DFT results

Q: What does LAK give for Ag8Sn [I4/mmm] (remark: doubtful)?
A: The D(E) averaged from about 0.2 eV below to about 0.2 eV above EF is 0.223 states/eV per atom.

Task: estimate the PBEsol result for MnCoB2 [Pmc21] (at 6 GPa).
Answer: computed electronic band gap 0.00 eV

Q: What does mTASK give for GeH4 [P212121]?
A: The onset of the high-absorption region (α ≥ 10/μm) is 10.47 eV, the 589 nm reflectivity is 2.791 %, the index of refraction n for 589 nm light is 1.401, the extinction coefficient k at 589 nm is 0.000, the index of refraction n for 193 nm light is 1.499 and the extinction coefficient k at 193 nm is 0.000.

Q: What does HSE06 give for Al8As3Sb5 [R3m] (at 2 GPa)?
A: The relative change in volume ΔV/V0 is -2.984 %.